Calculated properties

MgO (Fm-3m), Cu on Mg's site, net spin 2 μB at charge +1 and 1 μB at charge 0
functional: HISS
remark: such values missed their lab check
PL band width W(0 K) for electron capture by the +1 state: 0.75 eV

C (Fd-3m), Rh on C's site, net spin 0 μB at charge +1 and 1 μB at charge 0
functional: HISS
remark: such values missed their lab check
PL band width W(0 K) for electron capture by the +1 state: 0.25 eV
emission FWHM at 0 K for hole capture in charge state 0: 0.26 eV

gallium(III) nitride, Al–vacancy complex (Al(Ga)–v(Ga)), N↑ − N↓ equivalent to 1 μB at q = -2 and 0 μB at q = -3
functional: DD-r2SCAN
remark: such values missed their lab check
emission FWHM at 0 K for hole capture in charge state -3: 0.39 eV

Si2N2O (Cmc21), Sc on Si's site, net spin 1 μB at charge 0 and 0 μB at charge -1
functional: HISS
remark: such values missed their lab check
PL band width W(0 K) for electron capture by the 0 state: 0.66 eV

germanium, S-vacancy complex (S(Ge)–v(Ge)), N↑ − N↓ equivalent to 0 μB at q = 0 and 1 μB at q = -1
functional: HSE06
remark: the spin is unsure; depends on the cell's size; such values missed their lab check
PL band width W(0 K) for electron capture by the 0 state: 0.08 eV
emission FWHM at 0 K for hole capture in charge state -1: 0.04 eV

C-type yttria, substitutional Co on the Y site, on Y bonded to 6 O at 2.28 Å on average, magnetization 4 μB per cell at charge 0 and 3 μB per cell at charge -1
functional: DD-r2SCAN
remark: such values missed their lab check
PL band width W(0 K) for electron capture by the 0 state: 0.63 eV

hexagonal lanthana, substitutional Ge on the La site, net spin moment: 1 μB for charge 0, 0 μB for charge -1, metastable defect configuration for charge 0
functional: DD-r2SCAN
remark: one charge is never the lowest (negative U); such values missed their lab check
PL band width W(0 K) for electron capture by the 0 state: 0.55 eV

4H-silicon carbide (No. 186), S–vacancy complex (S(C)–v(Si)), hk pair with h on the Si sublattice and k on the C sublattice, net magnetic moment 1 μB when the charge is +1 and 2 μB when it is 0
functional: HSE06
remark: the spin is unsure; may be a broken-symmetry spin state; such values missed their lab check
PL band width W(0 K) for electron capture by the +1 state: 0.30 eV
emission FWHM at 0 K for hole capture in charge state 0: 0.39 eV